First-principles data

| crystal | case | functional | result |
|---|---|---|---|
| ScSbSe₂Te | Te_Sb⁰ center (site 3 of 3) in a sheet, 30 atoms per supercell | r²SCAN | distance between the outermost atomic planes 7.095 Å; avg. 1NN radial relaxation around the defect (+ outward, − inward) 0.157 Å; max. displacement of host atoms 0.425 Å |
| NaAlP₂Se₆ | As_P center in a sheet, x_As = 12.5% | HSE06 | distance between the outermost atomic planes 3.481 Å; average of the 4 shortest interatomic distances from the doping site 2.325 Å; relative change in area per atom 0.521 % |